Calculated properties

- Al(N(CH3)2)2(Me-amd) adsorbed on Al-terminated θ-CuAl2(001), Me-amd: N,N'-dimethylacetamidinate: r²SCAN+rVV10//rev-vdW-DF2 (remark: the same calculation in rev-vdW-DF2 missed its lab check on binding energies) free energy of adsorption with harmonic vibrational contributions at 200 °C and 10 Pa -0.91 eV, free energy of adsorption with harmonic vibrational contributions at 300 °C and 10 Pa -0.50 eV, free energy of adsorption with harmonic vibrational contributions at 400 °C and 10 Pa -0.10 eV
- CO on (110)-oriented tetragonal MoSi₂ with a mixed Mo/Si terminating layer: RPBE//rev-vdW-DF2 (remark: the same calculation in rev-vdW-DF2 missed its lab check on binding energies) free energy of adsorption with harmonic vibrational contributions at 200 °C and 10 Pa -0.48 eV, free energy of adsorption with harmonic vibrational contributions at 300 °C and 10 Pa -0.26 eV, free energy of adsorption with harmonic vibrational contributions at 400 °C and 10 Pa -0.03 eV
- Mo(321) slab with adsorbed atomic Br: RPBE//rev-vdW-DF2 (remark: the same calculation in rev-vdW-DF2 missed its lab check on binding energies) free energy of adsorption with harmonic vibrational contributions at 200 °C and 10 Pa -2.80 eV, free energy of adsorption with harmonic vibrational contributions at 300 °C and 10 Pa -2.59 eV, free energy of adsorption with harmonic vibrational contributions at 400 °C and 10 Pa -2.39 eV
- Cl atom adsorbed on the Si-terminated NbSi₂(101̄2) surface: r²SCAN+rVV10//rev-vdW-DF2 (remark: the same calculation in rev-vdW-DF2 missed its lab check on binding energies) free energy of adsorption with harmonic vibrational contributions at 200 °C and 10 Pa -2.80 eV, free energy of adsorption with harmonic vibrational contributions at 300 °C and 10 Pa -2.59 eV, free energy of adsorption with harmonic vibrational contributions at 400 °C and 10 Pa -2.38 eV
- SiF₃N(CH₃)₂ adsorbate on TaSi₂(101̄2), Si-terminated: rev-vdW-DF2 (remark: this method missed its lab check on binding energies) free energy of adsorption with harmonic vibrational contributions at 200 °C and 10 Pa 0.76 eV, free energy of adsorption with harmonic vibrational contributions at 300 °C and 10 Pa 1.02 eV, free energy of adsorption with harmonic vibrational contributions at 400 °C and 10 Pa 1.28 eV
- AlCp adsorbed on Al-terminated RuAl(100): optB88-vdW//rev-vdW-DF2 (remark: the same calculation in rev-vdW-DF2 missed its lab check on binding energies) free energy of adsorption with harmonic vibrational contributions at 200 °C and 10 Pa 0.26 eV, free energy of adsorption with harmonic vibrational contributions at 300 °C and 10 Pa 0.49 eV, free energy of adsorption with harmonic vibrational contributions at 400 °C and 10 Pa 0.71 eV
- SiHCl₃ adsorbed on RhSi(011) (MnP type, b < a < c setting) with Si termination: rev-vdW-DF2 (remark: this method missed its lab check on binding energies) free energy of adsorption with harmonic vibrational contributions at 200 °C and 10 Pa 0.68 eV, free energy of adsorption with harmonic vibrational contributions at 300 °C and 10 Pa 0.92 eV, free energy of adsorption with harmonic vibrational contributions at 400 °C and 10 Pa 1.15 eV
- AlH2Cl adsorbed on Ru(0001): r²SCAN+rVV10//rev-vdW-DF2 (remark: the same calculation in rev-vdW-DF2 missed its lab check on binding energies) free energy of adsorption with harmonic vibrational contributions at 200 °C and 10 Pa -2.84 eV, free energy of adsorption with harmonic vibrational contributions at 300 °C and 10 Pa -2.59 eV, free energy of adsorption with harmonic vibrational contributions at 400 °C and 10 Pa -2.34 eV
- Si₂H₆ adsorbate on the silicon-terminated (111) face of TiSi₂ in the C54 structure: rev-vdW-DF2 (remark: this method missed its lab check on binding energies; some starts fell apart, so it may be short-lived) free energy of adsorption with harmonic vibrational contributions at 200 °C and 10 Pa 0.57 eV, free energy of adsorption with harmonic vibrational contributions at 300 °C and 10 Pa 0.81 eV, free energy of adsorption with harmonic vibrational contributions at 400 °C and 10 Pa 1.05 eV
- CH₃Cl on the Co/Si-terminated (110) surface of CoSi₂: r²SCAN+rVV10//rev-vdW-DF2 (remark: the same calculation in rev-vdW-DF2 missed its lab check on binding energies) free energy of adsorption with harmonic vibrational contributions at 200 °C and 10 Pa 0.48 eV, free energy of adsorption with harmonic vibrational contributions at 300 °C and 10 Pa 0.69 eV, free energy of adsorption with harmonic vibrational contributions at 400 °C and 10 Pa 0.91 eV
- AlH₂[MeC(NMe)2] on IrAl(110) with Al/Ir termination, Me-amd: N,N'-dimethylacetamidinate: RPBE//rev-vdW-DF2 (remark: the same calculation in rev-vdW-DF2 missed its lab check on binding energies; a bond is so stretched that an adsorbate may be little more than its pieces) free energy of adsorption with harmonic vibrational contributions at 200 °C and 10 Pa -1.71 eV, free energy of adsorption with harmonic vibrational contributions at 300 °C and 10 Pa -1.44 eV, free energy of adsorption with harmonic vibrational contributions at 400 °C and 10 Pa -1.17 eV
- Ni(iPr-amd)2 adsorbed on Si-terminated NiSi2(111), iPr-amd: N,N'-diisopropylacetamidinate: rev-vdW-DF2 (remark: this method missed its lab check on binding energies) free energy of adsorption with harmonic vibrational contributions at 200 °C and 10 Pa -1.38 eV, free energy of adsorption with harmonic vibrational contributions at 300 °C and 10 Pa -1.02 eV, free energy of adsorption with harmonic vibrational contributions at 400 °C and 10 Pa -0.66 eV
- Rh(EtCp)(cod) adsorbed on Rh(111), cod: 1,5-cyclooctadiene: optB88-vdW//rev-vdW-DF2 (remark: the same calculation in rev-vdW-DF2 missed its lab check on binding energies) free energy of adsorption with harmonic vibrational contributions at 200 °C and 10 Pa -0.30 eV, free energy of adsorption with harmonic vibrational contributions at 300 °C and 10 Pa -0.02 eV, free energy of adsorption with harmonic vibrational contributions at 400 °C and 10 Pa 0.26 eV
- IrF₄* on Ir(211): optB88-vdW//rev-vdW-DF2 (remark: the same calculation in rev-vdW-DF2 missed its lab check on binding energies; some starts fell apart, so it may be short-lived) free energy of adsorption with harmonic vibrational contributions at 200 °C and 10 Pa -2.06 eV, free energy of adsorption with harmonic vibrational contributions at 300 °C and 10 Pa -1.80 eV, free energy of adsorption with harmonic vibrational contributions at 400 °C and 10 Pa -1.54 eV
- SiF₄* on Si-terminated IrSi(011) (setting with b < a < c): rev-vdW-DF2 (remark: this method missed its lab check on binding energies) free energy of adsorption with harmonic vibrational contributions at 200 °C and 10 Pa 0.83 eV, free energy of adsorption with harmonic vibrational contributions at 300 °C and 10 Pa 1.04 eV, free energy of adsorption with harmonic vibrational contributions at 400 °C and 10 Pa 1.25 eV
- AlCl adsorbed on Al/Co-terminated CoAl(110): RPBE//rev-vdW-DF2 (remark: the same calculation in rev-vdW-DF2 missed its lab check on binding energies) free energy of adsorption with harmonic vibrational contributions at 200 °C and 10 Pa -1.45 eV, free energy of adsorption with harmonic vibrational contributions at 300 °C and 10 Pa -1.22 eV, free energy of adsorption with harmonic vibrational contributions at 400 °C and 10 Pa -0.98 eV
- adsorbed HCN on Ni–Si-terminated NiSi(010) (lattice constants ordered b < a < c): RPBE//rev-vdW-DF2 (remark: the same calculation in rev-vdW-DF2 missed its lab check on binding energies) free energy of adsorption with harmonic vibrational contributions at 200 °C and 10 Pa 0.06 eV, free energy of adsorption with harmonic vibrational contributions at 300 °C and 10 Pa 0.31 eV, free energy of adsorption with harmonic vibrational contributions at 400 °C and 10 Pa 0.56 eV
- Co(EtCp)2 adsorbed on Co(0001): optB88-vdW//rev-vdW-DF2 (remark: the same calculation in rev-vdW-DF2 missed its lab check on binding energies) free energy of adsorption with harmonic vibrational contributions at 200 °C and 10 Pa -0.32 eV, free energy of adsorption with harmonic vibrational contributions at 300 °C and 10 Pa -0.01 eV, free energy of adsorption with harmonic vibrational contributions at 400 °C and 10 Pa 0.30 eV
- SiO adsorbed on W(110): optB88-vdW//rev-vdW-DF2 (remark: the same calculation in rev-vdW-DF2 missed its lab check on binding energies) free energy of adsorption with harmonic vibrational contributions at 200 °C and 10 Pa -2.08 eV, free energy of adsorption with harmonic vibrational contributions at 300 °C and 10 Pa -1.83 eV, free energy of adsorption with harmonic vibrational contributions at 400 °C and 10 Pa -1.58 eV
- Al(MeCp)(CH3)2 adsorbed on Al/Sc-terminated Al3Sc(111): optB88-vdW//rev-vdW-DF2 (remark: the same calculation in rev-vdW-DF2 missed its lab check on binding energies; some starts fell apart, so it may be short-lived) free energy of adsorption with harmonic vibrational contributions at 200 °C and 10 Pa -0.16 eV, free energy of adsorption with harmonic vibrational contributions at 300 °C and 10 Pa 0.14 eV, free energy of adsorption with harmonic vibrational contributions at 400 °C and 10 Pa 0.44 eV
- Al(CH3CH(CH2)CH3)2Cp adsorbed on Al-terminated Al3Ta(110): r²SCAN+rVV10//rev-vdW-DF2 (remark: the same calculation in rev-vdW-DF2 missed its lab check on binding energies; some starts fell apart, so it may be short-lived) free energy of adsorption with harmonic vibrational contributions at 200 °C and 10 Pa 0.39 eV, free energy of adsorption with harmonic vibrational contributions at 300 °C and 10 Pa 0.71 eV, free energy of adsorption with harmonic vibrational contributions at 400 °C and 10 Pa 1.02 eV
- CH3CH(CH3)NHCCH adsorbed on Co/Si-terminated CoSi(100): r²SCAN+rVV10//rev-vdW-DF2 (remark: the same calculation in rev-vdW-DF2 missed its lab check on binding energies; the slab's lower magnetic state isn't used) free energy of adsorption with harmonic vibrational contributions at 200 °C and 10 Pa -1.66 eV, free energy of adsorption with harmonic vibrational contributions at 300 °C and 10 Pa -1.36 eV, free energy of adsorption with harmonic vibrational contributions at 400 °C and 10 Pa -1.06 eV
- Al(C2H5)2Br adsorbed on Al-terminated γ-TiAl(110): r²SCAN+rVV10//rev-vdW-DF2 (remark: the same calculation in rev-vdW-DF2 missed its lab check on binding energies; some starts fell apart, so it may be short-lived; the slab's lower magnetic state isn't used) free energy of adsorption with harmonic vibrational contributions at 200 °C and 10 Pa -0.28 eV, free energy of adsorption with harmonic vibrational contributions at 300 °C and 10 Pa 0.00 eV, free energy of adsorption with harmonic vibrational contributions at 400 °C and 10 Pa 0.29 eV
- SiHF₃* on Si-terminated PtSi(011) (setting with b < a < c): r²SCAN+rVV10//rev-vdW-DF2 (remark: the same calculation in rev-vdW-DF2 missed its lab check on binding energies) free energy of adsorption with harmonic vibrational contributions at 200 °C and 10 Pa 0.83 eV, free energy of adsorption with harmonic vibrational contributions at 300 °C and 10 Pa 1.04 eV, free energy of adsorption with harmonic vibrational contributions at 400 °C and 10 Pa 1.25 eV
- SiClF3 adsorbed on Si-terminated tetragonal WSi2(112): rev-vdW-DF2 (remark: this method missed its lab check on binding energies) free energy of adsorption with harmonic vibrational contributions at 200 °C and 10 Pa 0.88 eV, free energy of adsorption with harmonic vibrational contributions at 300 °C and 10 Pa 1.11 eV, free energy of adsorption with harmonic vibrational contributions at 400 °C and 10 Pa 1.33 eV
- MoOBr₄ adsorbate on Mo₃Si(110), Si-terminated: rev-vdW-DF2 (remark: this method missed its lab check on binding energies) free energy of adsorption with harmonic vibrational contributions at 200 °C and 10 Pa -2.36 eV, free energy of adsorption with harmonic vibrational contributions at 300 °C and 10 Pa -2.08 eV, free energy of adsorption with harmonic vibrational contributions at 400 °C and 10 Pa -1.79 eV
- SiH₃CH₃ adsorbed on δ-Ni₂Si(100) (b < a < c setting) with Ni termination: RPBE//rev-vdW-DF2 (remark: the same calculation in rev-vdW-DF2 missed its lab check on binding energies) free energy of adsorption with harmonic vibrational contributions at 200 °C and 10 Pa 0.15 eV, free energy of adsorption with harmonic vibrational contributions at 300 °C and 10 Pa 0.39 eV, free energy of adsorption with harmonic vibrational contributions at 400 °C and 10 Pa 0.63 eV
- AlH₂(CH₃CH(CH₃)O)* on Al-terminated Al₃Ti(110): rev-vdW-DF2 (remark: this method missed its lab check on binding energies) free energy of adsorption with harmonic vibrational contributions at 200 °C and 10 Pa -0.96 eV, free energy of adsorption with harmonic vibrational contributions at 300 °C and 10 Pa -0.67 eV, free energy of adsorption with harmonic vibrational contributions at 400 °C and 10 Pa -0.39 eV
- AlI₃ on the Al/Rh-terminated (110) surface of RhAl: optB88-vdW//rev-vdW-DF2 (remark: the same calculation in rev-vdW-DF2 missed its lab check on binding energies; some starts fell apart, so it may be short-lived) free energy of adsorption with harmonic vibrational contributions at 200 °C and 10 Pa -1.65 eV, free energy of adsorption with harmonic vibrational contributions at 300 °C and 10 Pa -1.38 eV, free energy of adsorption with harmonic vibrational contributions at 400 °C and 10 Pa -1.12 eV
- C₂H₂ on the Al/Ni-terminated (110) surface of NiAl: RPBE//rev-vdW-DF2 (remark: the same calculation in rev-vdW-DF2 missed its lab check on binding energies) free energy of adsorption with harmonic vibrational contributions at 200 °C and 10 Pa -0.20 eV, free energy of adsorption with harmonic vibrational contributions at 300 °C and 10 Pa 0.06 eV, free energy of adsorption with harmonic vibrational contributions at 400 °C and 10 Pa 0.31 eV
- SiCl3N(C(CH3)(NCH3))(CH3) adsorbed on Ru/Si-terminated CsCl-type RuSi(110): r²SCAN+rVV10//rev-vdW-DF2 (remark: the same calculation in rev-vdW-DF2 missed its lab check on binding energies; an adsorbed state has a lower form, perhaps behind a barrier; a lower, chelated state may have been missed) free energy of adsorption with harmonic vibrational contributions at 200 °C and 10 Pa 0.70 eV, free energy of adsorption with harmonic vibrational contributions at 300 °C and 10 Pa 1.01 eV, free energy of adsorption with harmonic vibrational contributions at 400 °C and 10 Pa 1.31 eV
- cyclo-CH₂CH₂CH₂CH₂CH₂CH₂ adsorbed on Cu(111): rev-vdW-DF2 (remark: this method missed its lab check on binding energies) free energy of adsorption with harmonic vibrational contributions at 200 °C and 10 Pa 0.57 eV, free energy of adsorption with harmonic vibrational contributions at 300 °C and 10 Pa 0.79 eV, free energy of adsorption with harmonic vibrational contributions at 400 °C and 10 Pa 1.00 eV